When EuGe2-type BaSi$_{2}$ is calculated with RPBE, the density of states within about 0.2 eV of the Fermi level is 0.318 states/eV per atom and the mean Fermi velocity is 5.539 10⁵ m/s. When N2 Nb1 Zr1 in P$\bar{6}$m2, No. 187 (+1% biaxial strain in the (0001) plane, other dimensions held) is calculated with r²SCAN, the density of states within about 0.2 eV of the Fermi level is 0.413 states/eV per atom, the mean Fermi velocity is 4.036 10⁵ m/s, the energy relative to the unstrained cell is 4.856 meV/atom and the mean in-plane stress, positive in tension is 6.761 GPa.